Computed values

Crystal  Symmetry  System  Method  Remark  Result
2Si+1Ga-backed N dangling-bond trap near Si₃N₄ on polar-face Al₀.₂₅Ga₀.₇₅N  -  1.4 Å into the amorphous Si3N4 from interface 1, the metal face, (0001), of Al0.25Ga0.75N against Si3N4, total charge 0, reaction: N-H + H′2 → N-H′ + HH′  HSE06 hybrid DFT  one path at one site in one model; not checked against measurements  forward activation energy 1.76 eV; E_TS − E_FS 1.76 eV; ΔE = E_final − E_initial 0.00 eV
cubic Dy$_2$O$_3$  -  Dy-site Ni, Wyckoff 8a site, 6-fold coordinated by O, mean neighbour distance 2.28 Å  r2SCAN meta-GGA  -  number of unpaired electrons outside 4f shells in charge state +1 0.0; number of unpaired electrons outside 4f shells in charge state 0 1; number of unpaired electrons outside 4f shells in charge state -1 2; number of unpaired electrons outside 4f shells in charge state -2 1; number of unpaired electrons outside 4f shells in charge state -3 0.0
free-standing wurtzite (P6_3mc) ZnO(0001) slab with 6 cation layers  -  2×2 lateral supercell (A = 36 Å²), Cl⁻ anions added on the positive polar face and H⁺ cations on the negative one, 1 per face  r2SCAN+rVV10  not checked against measurements  mean Bader charge of the cations in cation layer 1 from the face the polarization points toward 1.24 e; mean Bader charge of the cations in cation layer 2 from the face the polarization points toward 1.26 e; mean Bader charge of the cations in cation layer 3 from the face the polarization points toward 1.27 e; mean Bader charge of the cations in cation layer 4 from the face the polarization points toward 1.27 e; mean Bader charge of the cations in cation layer 5 from the face the polarization points toward 1.27 e; mean Bader charge of the cations in cation layer 6 from the face the polarization points toward 1.29 e
monoclinic gallia  -  Vac_Ga–S_O pair, charge 0, spin 1/2, on the Ga site with 4 O at a mean 1.84 Å and the O site with 3 Ga at a mean 1.87 Å, about C1 symmetry, nucleus: O with 1 S at 1.60 Å and 1 Ga at 2.02 Å, 1.6 Å from the atom with the most spin  PBEsol on HSE06 geometries  a lower, rearranged state exists  isotropic part of the ¹⁷O hyperfine tensor -16.0 MHz; axial component of the ¹⁷O hyperfine tensor, (A∥ − A_iso)/2 -20.5 MHz; quadrupolar coupling constant χ of oxygen-17 -9.42 MHz; integrated spin magnetization in the atom's Voronoi volume 0.121 electrons
otherwise H-terminated Si(001)-2×1  -  band of the symmetric Si-H stretch of SiH3 bonded to Si (one mode per cell) at the reacting site after the step SiH3Cl(g) → SiH3* + Cl* (at the two atoms of one dimer (bare Si and bare Si)), supercell cross-section 2.4 nm²  r2SCAN+rVV10  the product may have lower forms  harmonic vibrational frequency 2199 cm⁻¹; anharmonic vibrational frequency in the Morse approximation 2122 cm⁻¹; harmonic frequency with H replaced by D 1564 cm⁻¹
reactant adduct in the vapor-phase ligand-exchange step WH₂(O)F₂ + SiH₄ → WH₃(O)F + SiH₃F  -  2S+1 = 1  r2SCAN-D4//ωB97X-D3(BJ)  not checked against measurements  relative enthalpy at 298 K (vs. separated reactants) -8.0 kJ mol⁻¹
rhenium  P6₃/mmc  unsupported nanowire of diameter 1.05 nm with its axis along [101̄0], made, periodic cell of 28 atoms, current parallel to the wire, at 300 K  RPBE on rescaled r2SCAN geometries  not checked against measurements; functionals differ widely on its moments  ballistic quantum conductance at ΔE_F = -0.2 eV 5.29 G₀; ballistic quantum conductance at ΔE_F = -0.1 eV 5.81 G₀; ballistic quantum conductance at ΔE_F = +0.1 eV 8.15 G₀; ballistic quantum conductance at ΔE_F = +0.2 eV 6.06 G₀
alpha-aluminium oxide  -  vanadium on the Al site, charge +1, spin 1/2, about C1 symmetry, nucleus: Al with 6 O at 1.83 to 2.00 Å, 2.83 Å from the atom with the most spin  HSE06 hybrid DFT  the isotropic part lacks core polarization  ²⁷Al isotropic hyperfine coupling constant 13.3 MHz; ²⁷Al dipolar hyperfine coupling b (A_∥ = a_iso + 2b) 1.16 MHz
P substituting for Si at the coincidence interface of Pnma NiSi(010) with Ta-terminated WC-type TaN(0001)  -  one solute atom per 1.42 nm², matched at 5:19 surface cells, rotated by 7.4°, TaN strained by 3.5% and -3%  r2SCAN meta-GGA  this method missed its lab check; an idealized interface, with no sites tried inside the TaN; the host has moments that may be an artifact; the conductor would break within itself first  Rice-Wang strengthening energy per solute atom (positive = strengthening, negative = embrittling), solute remaining on the NiSi surface -0.68 eV; ΔW_sep (solute on the NiSi fracture surface) -0.08 J m⁻²
tungsten semicarbide  P3̄1m  palladium impurity atoms dissolved, element-rich limits at μ_i = μ_i(pure element) or where a vacancy formation energy reaches zero, other compounds neglected  RPBE on r2SCAN geometries  not checked against measurements  Q_int (equilibrium, W-rich, from the most stable site) 4.81 eV; Q_int (equilibrium, C-rich, from the most stable site) 4.86 eV
reaction Ni(CH2CHCH2)(Cp)* → Ni(cyclo[CCHCHCHCH])(CH2CHCH2)* + H* on Ni/Si-terminated NiSi(111) precovered with 4.3 I per nm²  -  cell cross-section 1.16 nm^2  optB88-vdW//rev-vdW-DF2  the same calculation in rev-vdW-DF2 missed its lab check on clean surfaces' barriers; the barrier may be too high, as the path starts above the reactants' lowest state; the layer rearranges into a higher form than its reference, and a lower one may exist; any barrier to entering the layer is left out  apparent activation energy relative to the gas-phase reactant -0.05 eV
gaseous GeF2  -  name: difluorogermylene  binary-encounter-Bethe (BEB) theory on G0W0 levels//ωB97X-D3(BJ)  not checked against measurements  electron-impact total ionization cross section (TICS) at 100 eV 5.33 Å²; electron-impact total ionization cross section (TICS) at 200 eV 4.65 Å²; electron-impact total ionization cross section (TICS) at 500 eV 2.96 Å²; electron-impact total ionization cross section (TICS) at 1000 eV 1.85 Å²
gaseous TeO2Cl  -  name: chlorodioxotellurium  binary-encounter-Bethe (BEB) theory on G0W0 levels//ωB97X-D3(BJ)  not checked against measurements  electron collisional ionisation rate coefficient in a Maxwellian plasma with kT_e = 2 eV 1.6e-16 m³/s; electron collisional ionisation rate coefficient in a Maxwellian plasma with kT_e = 3 eV 1.6e-15 m³/s; electron collisional ionisation rate coefficient in a Maxwellian plasma with kT_e = 5 eV 1.2e-14 m³/s; electron collisional ionisation rate coefficient in a Maxwellian plasma with kT_e = 10 eV 6.8e-14 m³/s
Mo((CH3)3CN)2(N(CH3)2)2 adsorbed on Mo(321) precovered with 7.8 O per nm²  -  1.67 nm² cell  r2SCAN+rVV10//rev-vdW-DF2  the same calculation in rev-vdW-DF2 missed its lab check on clean surfaces; the layer rearranges into a higher form than its reference, and a lower one may exist; it may split as it lands; an adsorbed state may be short-lived  change in adsorbate binding energy from the clean surface (positive = weakened, negative = strengthened) 2.06 eV
V_O with added H near the a-Al₂O₃/a-InGaZnO₄ interface  -  within non-crystalline Al₂O₃, 0.4 Å from interface no. 2  HISS  one site in one model; the defect moves or rebonds away from this site; an unsure charge correction; a lower structure may be missing; the passivant doesn't stay bonded at the defect; its depth differs with its charge; not checked against measurements  energy released on binding a free H atom, with the Fermi level at mid-gap of amorphous InGaZnO₄ 4.39 eV; binding energy E_b referenced to an isolated H atom, positive for a bound state, for the Fermi level at the conduction band minimum of amorphous InGaZnO₄ 2.61 eV
reactant complex of the gas-phase protolysis W((CH3)3CN)2(N(CH3)2)2 + CH3OH → W((CH3)3CN)2(N(CH3)2)(CH3O) + HN(CH3)2  -  2S+1 = 1  PW6B95-D3(BJ)//ωB97X-D3(BJ)  not checked against measurements  relative enthalpy at 298 K (vs. separated reactants) -26.0 kJ mol⁻¹
reaction Al(C₂H₅)₃* → Al(C₂H₅)₂* + C₂H₅* on Al-terminated Al₃Ta(110) precovered with 5.0 C₂H₅ per nm²  -  cell cross-section 1.4 nm^2  r2SCAN+rVV10//rev-vdW-DF2  the same calculation in rev-vdW-DF2 missed its lab check on clean surfaces' barriers; it may split as it lands; the layer rearranges into a higher form than its reference, and a lower one may exist; no saddle, and the path may rise further  activation energy along the proposed path, from the adsorbed reactant 1.58 eV
zincblende ZnS(110) surface with one H₂S adsorbed per surface Zn atom and 1/3 of the molecules dissociated to SH + H  -  band of the less bonded S-H stretch of hydrogen-bonded SH2 bonded to Zn (the lower in wavenumber of 2 such; one mode per cell) at the reacting site after the step S-H* + SiMe3(NMe2) → S-SiMe3* + HNMe2, supercell cross-section 1.2 nm²  r2SCAN+rVV10  the product may have lower forms; rough for a hydrogen-bonded group  anharmonic vibrational frequency in the Morse approximation 2217 cm⁻¹
bare Ir(111)  -  band of the Mo-O stretch of O bonded to Ir and Mo (one mode per cell) at the reacting site after the step MoO2Cl* → MoO2* + Cl* (earlier: MoO2Cl2 dissociates at its bond to Cl), 1.0 nm² cell  r2SCAN+rVV10  the product may have lower forms  average interatomic distance in the bonds that stretch 1.802 Å; axial component of the bond's Cartesian interatomic force constant 27.2 eV/Å²
diffusion of the Si vacancy along the coincidence interface of tetragonal MoSi2(110) with N-terminated WC-type TaN(0001)  -  periodic interface cell with 4:9 surface cells, 0.1° between the lattices, TaN strain 2.8% × 2.5%  RPBE  the same calculation in r2SCAN missed its lab check; an idealized interface  energy change on moving the defect from bulk MoSi₂ to the boundary (negative if energetically favourable) -1.18 eV
the reaction Ru(C2H5)Cp(CO)2* → Ru(C2H5)Cp(CO)* + CO* on Ru(10-15) precovered with 1.8 (Cp) per nm²  -  1.69 nm² cell  harmonic transition-state theory on optB88-vdW//rev-vdW-DF2  the same calculation in rev-vdW-DF2 missed its lab check on clean surfaces' barriers; may be too fast, as any rise to the separated fragments isn't counted  log10 of the rate constant of the forward reaction in s⁻¹ at 200 °C 12.2; log10 of the rate constant of the forward reaction in s⁻¹ at 300 °C 12.3; log10 of the rate constant of the forward reaction in s⁻¹ at 400 °C 12.3; common logarithm of the reaction probability per surface collision from the gas phase at 300 °C, layer blocking not included 0.0
reaction Ti(N(CH3)2)2Cl2* → Ti(CH3NCH2)(N(CH3)2)Cl2* + H* on Si-terminated C54-TiSi2(111) precovered with 5.1 I per nm²  -  cell cross-section 1.36 nm^2  harmonic transition-state theory on RPBE//rev-vdW-DF2  may be too fast, as any rise to the separated fragments isn't counted  common logarithm of the reaction probability per surface collision from the gas phase at 300 °C, layer blocking not included -22.4
2H-molybdenum(IV) sulfide  -  Re_Mo–C_S pair, 2H polytype, at the measured lattice, charge -1, Cs symmetry, local vibrational mode: the 3rd highest of 3  HSE06 hybrid DFT  -  harmonic frequency 597 cm⁻¹
the reaction Al(C2H5)F2* → Al(C2H5)F* + F* on Al-terminated Ni2Al3(10-11)  -  -  harmonic transition-state theory on rev-vdW-DF2  this method missed its lab check on barriers  log10 of the rate constant of the forward reaction in s⁻¹ at 200 °C 7.9; log10 of the rate constant of the forward reaction in s⁻¹ at 300 °C 8.9; log10 of the rate constant of the forward reaction in s⁻¹ at 400 °C 9.5; log10 of the backward rate constant in site⁻¹ s⁻¹ at 300 °C and unit coverages 11.7; log₁₀ of the surface reaction probability per collision from the gas phase at 300 °C 0.0